DFT (r2SCAN) run on Cu2VS4, P substituting for S in a sheet, 1 in 16 (remark: doubtful) finished: WF = 6.00 eV
DFT-PBEsol run on (001)-oriented hafnium monoboride surface (Cmcm, #63), 8.0 Å film finished: WF = 3.42 eV